When Ta₂Co intermetallic [No. 140] is calculated with r²SCAN, the formation energy is -0.2 eV/atom. When Ca₄Ge₃Si [No. 25] is calculated with r²SCAN, the formation energy is -0.7 eV/atom. We ran r²SCAN on the hafnium titanium carbide HfTiC₂ [No. 166] and found that its formation energy is -1.0 eV/atom. We ran r²SCAN on the barium lead titanium oxide Ba₂PbTiO₆ [No. 225] and found that its formation energy is -2.7 eV/atom. When the yttrium nitride Y₃N₂ [No. 166] is calculated with r2SCAN+rVV10, the formation energy is -1.6 eV/atom. When the hafnium tantalum aluminum carbide Hf₄Ta₂AlC₅ [No. 164] is calculated with r²SCAN, the formation energy is -0.9 eV/atom. We ran r2SCAN+rVV10 on Y₂CTe [No. 194] and found that its formation energy is -1.1 eV/atom. We ran r²SCAN on HfTa₃Ni₃Al₅ intermetallic [No. 8] and found that its formation energy is -0.5 eV/atom. We ran r²SCAN on MgZn2-type Re₂Sc and found that its formation energy is -0.4 eV/atom. When Zn₄Mg₄TeS₇ [No. 115] is calculated with r²SCAN, the formation energy is -1.2 eV/atom. In experiments on Al2Cu (I4/mcm), the formation enthalpy is -0.141 eV/atom (298 K). We ran r²SCAN on θ-Al₂Cu and found that its formation energy is -0.2 eV/atom. When FeNi3Si8 [Pm-3m] is calculated with r²SCAN, the formation energy is -0.4 eV/atom. When the titanium tantalum carbide TiTa₂C [No. 129] is calculated with GGA-PBEsol, the formation energy is -0.4 eV/atom. We ran r²SCAN on the indium gallium nitride In₃GaN₄ [No. 31] and found that its formation energy is -0.2 eV/atom. We ran r²SCAN on the aluminum tantalum oxide AlTaO₄ [No. 60] and found that its formation energy is -3.2 eV/atom. When the barium titanium tin oxide Ba₂TiSnO₆ [No. 38] is calculated with r²SCAN, the formation energy is -2.9 eV/atom. We ran r²SCAN on ZnGa2GeP4 [I-42m] and found that its formation energy is -0.4 eV/atom. We ran r2SCAN+rVV10 on Hf₅CuSn₃ intermetallic [No. 193] and found that its formation energy is -0.5 eV/atom. When the titanium tantalum carbide TiTa₂C₂ [No. 166] is calculated with r²SCAN, the formation energy is -0.9 eV/atom. When NiAs-type VTe [No. 194] is calculated with r2SCAN+rVV10, the formation energy is -0.6 eV/atom. When the titanium vanadium carbide TiVC₂ [No. 166] is calculated with r²SCAN, the formation energy is -0.8 eV/atom. When Hf₃Zr₃Os₂ intermetallic [No. 123] is calculated with r²SCAN, the formation energy is -0.4 eV/atom. When W₂Be intermetallic [No. 140] is calculated with r²SCAN, the formation energy is -0.1 eV/atom. We ran r²SCAN on Ta₆C₂N [No. 60] and found that its formation energy is -0.8 eV/atom. We ran r2SCAN+rVV10 on the yttrium gallium telluride Y₃Ga₂Te₂ [No. 187] and found that its formation energy is -1.3 eV/atom. We ran r2SCAN+rVV10 on InMgIO₆ [No. 150] and found that its formation energy is -1.5 eV/atom. When Ta₄CuNa₇Sb₄O₂₄ [No. 81] is calculated with r²SCAN, the formation energy is -2.2 eV/atom. When Hf₇SiO₁₆ [No. 216] is calculated with r²SCAN, the formation energy is -3.6 eV/atom. In experiments on Ni3Ge (Pm-3m), the formation enthalpy is -117 kJ/mol, or -0.303 eV/atom. We ran r²SCAN on L12 Ni₃Ge and found that its formation energy is -0.2 eV/atom. We ran r²SCAN on Ti₄Mn₃Fe₅ intermetallic [No. 187] and found that its formation energy is -0.1 eV/atom. We ran r²SCAN on Zr₈Hf₃ScCsN₁₆ [No. 166] and found that its formation energy is -1.7 eV/atom. When Mg₈TeS₇ [No. 216] is calculated with r²SCAN, the formation energy is -1.5 eV/atom.